Calculated properties

r²SCAN gives YAgIn6 (Cmmm) a width of the hyperbolic region of 0.00 eV and a mean imaginary part of the interband dielectric function from 800 to 2500 nm of 73.
r²SCAN gives MgCoAl4 (Pmma) a formation energy from the elements of -0.23 eV per atom.
r²SCAN gives YAu2Zn4 (P4_2/mnm) a mean Bader charge on yttrium atoms of 1.80 e, a mean Bader charge on gold atoms of -1.34 e and a mean Bader charge on zinc atoms of 0.22 e.
r2SCAN+U+rVV10 predicts that Rb3K3CrCl8 (C2/m) has a μ0M of 0.094 T.
r2SCAN+U predicts that BaMn2O4 (P2_1/m) has an electric field gradient (EFG) Vzz at barium nuclei of -18.3 ×10²¹ V/m², an EFG asymmetry (Ba) of 0.33, a Ba quadrupolar coupling magnitude of 105 MHz and a highest pure quadrupole resonance frequency of barium of 53.3 MHz.
r²SCAN predicts that Ti4AlGeN2 (P-6m2) has a closest Ti–N contact distance of 2.08 Å, a closest Ti–Ge contact distance of 2.70 Å and a closest Ti–Al contact distance of 2.83 Å.
r²SCAN predicts that Hf2VAl (P4/mmm) has an unscreened plasma energy of the conduction electrons of 3.23 eV, a minimum Drude plasma frequency over polarization directions of 2.87 eV, an energy of the lowest-lying plasmon of 16.97 eV, a solar-weighted absorptance of an optically thick sample of 47 %, a visible transmittance T_vis at a film thickness of 10 nm of 18 % and a width of the hyperbolic region of 0.00 eV.
r²SCAN predicts that Y6Al2SiS14 (P3) has an yttrium 4d occupation number per atom of 1.7, an aluminum 3p occupation number per atom of 1.7, a silicon 3p occupation number per atom of 2.2, a sulfur 3p occupation number per atom of 4.7 and a DOS-weighted average of E − E_VBM over occupied S 3p states of -2.17 eV.
r²SCAN gives K3BeH5 (I4/mcm) an effective mass of electrons of 0.97 m₀.
r2SCAN+U predicts that K2Co3F8 (C2/m) has a spin splitting between the valence band edges of 0.68 eV and a fully spin-polarised energy range at the bottom of the conduction band of 0.28 eV.
r²SCAN gives Hf2BN (Cmcm) a Hf 5d PDOS at EF (states/eV/Hf atom) of 0.39, a B 2p PDOS at EF (states/eV/B atom) of 0.070 and a N 2p PDOS at EF (states/eV/N atom) of 0.064.
r²SCAN gives HfPd2Cu (P4/mmm) an ωp of 4.99 eV, a root-mean-square Fermi velocity of 7.21 ×10⁵ m/s, a resistivity–mean free path product (ρλ) of 14.5 ×10⁻¹⁶ Ω m², a lowest Drude plasma frequency of 4.04 eV, a plasma frequency along the direction where it is highest of 5.40 eV and an electrical resistivity times electron mean free path (ρ·λ) for transport along the best axis of 12.2 ×10⁻¹⁶ Ω m².
r²SCAN predicts that SrAg2ZrF8 (Pmmm) has a closest Zr–F contact distance of 2.06 Å, a closest Sr–F contact distance of 2.40 Å and a closest Ag–F contact distance of 2.41 Å.
r2SCAN+rVV10 gives HfTeSe (P3m1) a mean atomic volume of 28.1 Å³/atom.
r²SCAN gives Pt2ZnIn2 (P-3m1) a 11 component of the elastic stiffness tensor in Voigt notation of 178 GPa, a 12 component of the elastic stiffness tensor in Voigt notation of 110 GPa, a 13 component of the elastic stiffness tensor in Voigt notation of 98.0 GPa, a 33 component of the elastic stiffness tensor in Voigt notation of 239 GPa, a 44 component of the elastic stiffness tensor in Voigt notation of 55.7 GPa and a 14 component of the elastic stiffness tensor in Voigt notation of -7.9 GPa.
r2SCAN+U gives MgMn2F6 (P4_2/mnm) a 11 component of the elastic stiffness tensor in Voigt notation of 117 GPa, a 12 component of the elastic stiffness tensor in Voigt notation of 90.9 GPa, a 13 component of the elastic stiffness tensor in Voigt notation of 73.8 GPa, a 33 component of the elastic stiffness tensor in Voigt notation of 179 GPa, a 44 component of the elastic stiffness tensor in Voigt notation of 34.0 GPa and a 66 component of the elastic stiffness tensor in Voigt notation of 80.8 GPa.